Computed values

Task: estimate the optB88-vdW//rev-vdW-DF2 result for atomic N adsorbed on Mo(110) precovered with 1.1 PhMe per nm² (1.75 nm² cell) (remark: the same calculation in rev-vdW-DF2 missed its lab check on clean surfaces; the clean surface's cell may differ in width).
Answer: change in adsorbate binding energy from the clean surface (positive = weakened, negative = strengthened) -0.04 eV

Task: estimate the RPBE//rev-vdW-DF2 result for SiH2I/PF3-covered δ-Ni2Si(100) (b < a < c, Ni-terminated, 2.9 PF3/nm²) (1.05 nm² cell) (remark: the same calculation in rev-vdW-DF2 missed its lab check on clean surfaces; the layer rearranges into a higher form than its reference, and a lower one may exist; a pose with a barely broken bond is lower; an adsorbed state may be short-lived).
Answer: change in adsorbate binding energy from the clean surface (positive = weakened, negative = strengthened) 0.69 eV

Q: What does rev-vdW-DF2 give for SiH3SiH2/CoSi2(111) (Si termination, PF3 precoverage 1.8 nm⁻²) (1.12 nm² cell) (remark: this method missed its lab check on clean surfaces; an adsorbed state may be short-lived; a bond is so stretched that an adsorbate may be little more than its pieces)?
A: The change in adsorbate binding energy from the clean surface (positive = weakened, negative = strengthened) is 0.44 eV.

Q: What does optB88-vdW//rev-vdW-DF2 give for HCOOH adsorbed on Rh(111) precovered with 3.0 CH2CHCH2 per nm² (1.01 nm² cell) (remark: the same calculation in rev-vdW-DF2 missed its lab check on clean surfaces; an adsorbed state may be short-lived)?
A: The change in adsorbate binding energy from the clean surface (positive = weakened, negative = strengthened) is 0.10 eV.

Task: estimate the rev-vdW-DF2 result for Ni(CH2CHCH2)Cp adsorbed on Al/Ni-terminated NiAl(110) precovered with 3.0 (Cp) per nm² (1.64 nm² cell) (remark: this method missed its lab check on clean surfaces; the clean surface's cell may differ in width).
Answer: change in adsorbate binding energy from the clean surface (positive = weakened, negative = strengthened) 0.06 eV

Task: estimate the optB88-vdW//rev-vdW-DF2 result for CH3CH2O adsorbed on Ir(111) precovered with 1.9 hfac per nm² (1.61 nm² cell, hfac: hexafluoroacetylacetonate) (remark: the same calculation in rev-vdW-DF2 missed its lab check on clean surfaces; the clean surface's cell may differ in width).
Answer: change in adsorbate binding energy from the clean surface (positive = weakened, negative = strengthened) 0.02 eV

Task: estimate the optB88-vdW//rev-vdW-DF2 result for CH2 adsorbed on the (0001) surface of Ru precovered with 1.9 chd per nm² (1.59 nm² cell, chd: 1,3-cyclohexadiene) (remark: the same calculation in rev-vdW-DF2 missed its lab check on clean surfaces; the clean surface's cell may differ in width).
Answer: change in adsorbate binding energy from the clean surface (positive = weakened, negative = strengthened) 0.15 eV

Q: What does optB88-vdW//rev-vdW-DF2 give for atomic Cu adsorbed on Al-terminated θ-CuAl2(001) precovered with 19.2 H per nm² (1.46 nm² cell) (remark: the same calculation in rev-vdW-DF2 missed its lab check on clean surfaces; the surface itself rearranges)?
A: The change in adsorbate binding energy from the clean surface (positive = weakened, negative = strengthened) is -0.45 eV.

Task: estimate the rev-vdW-DF2 result for HCl on Co/Si-terminated CoSi(100) with 15.4 preadsorbed H atoms/nm² (1.17 nm² cell) (remark: this method missed its lab check on clean surfaces; it binds differently on the clean surface).
Answer: change in adsorbate binding energy from the clean surface (positive = weakened, negative = strengthened) 0.16 eV

Task: estimate the RPBE//rev-vdW-DF2 result for MoO2Cl2 adsorbed on Si-terminated Mo3Si(110) precovered with 5.9 I per nm² (1.35 nm² cell) (remark: the same calculation in rev-vdW-DF2 missed its lab check on clean surfaces; it may split as it lands; it binds differently on the clean surface).
Answer: change in adsorbate binding energy from the clean surface (positive = weakened, negative = strengthened) 2.47 eV

Task: estimate the RPBE//rev-vdW-DF2 result for Al(CH3)2Cl adsorbed on Al-terminated RuAl(100) precovered with 2.5 Me-amd per nm² (1.61 nm² cell, Me-amd: N,N'-dimethylacetamidinate) (remark: the same calculation in rev-vdW-DF2 missed its lab check on clean surfaces; the clean surface's cell may differ in width).
Answer: change in adsorbate binding energy from the clean surface (positive = weakened, negative = strengthened) 1.52 eV

Task: estimate the optB88-vdW//rev-vdW-DF2 result for SiH3SiH2 adsorbed on Si-terminated IrSi(011) (axes b < a < c) precovered with 4.4 PF3 per nm² (1.57 nm² cell) (remark: the same calculation in rev-vdW-DF2 missed its lab check on clean surfaces; the surface itself rearranges; a bond is so stretched that an adsorbate may be little more than its pieces; an adsorbate has partly split).
Answer: change in adsorbate binding energy from the clean surface (positive = weakened, negative = strengthened) 1.48 eV

Task: estimate the r²SCAN+rVV10//rev-vdW-DF2 result for AlH(CH3)2 on Al/Ir-terminated IrAl(110) with 7.8 preadsorbed CH3 per nm² (1.02 nm² cell) (remark: the same calculation in rev-vdW-DF2 missed its lab check on clean surfaces; an adsorbed state may be short-lived; a bond is so stretched that an adsorbate may be little more than its pieces; it may split as it lands; it binds differently on the clean surface).
Answer: change in adsorbate binding energy from the clean surface (positive = weakened, negative = strengthened) 2.54 eV

Task: estimate the optB88-vdW//rev-vdW-DF2 result for SiH2I2 adsorbed on Si-terminated tetragonal MoSi2(112) precovered with 1.8 C6H6 per nm² (1.65 nm² cell) (remark: the same calculation in rev-vdW-DF2 missed its lab check on clean surfaces; the clean surface's cell may differ in width).
Answer: change in adsorbate binding energy from the clean surface (positive = weakened, negative = strengthened) -0.14 eV